Ga4IrRh2Ba in R-3m was studied in DFT (r2SCAN), where its spectral reflectance R(λ) at 450 nm equals 41 %, its spectral reflectance R(λ) at 550 nm equals 50 %, its spectral reflectance R(λ) at 633 nm equals 46 % and its spectral reflectance R(λ) at 650 nm equals 45 %.
Ni2ScCaP2 in P-3m1 was studied in DFT (r2SCAN), where its spectral reflectance R(λ) at 450 nm equals 39 %, its spectral reflectance R(λ) at 550 nm equals 44 %, its spectral reflectance R(λ) at 633 nm equals 40 % and its spectral reflectance R(λ) at 650 nm equals 42 %.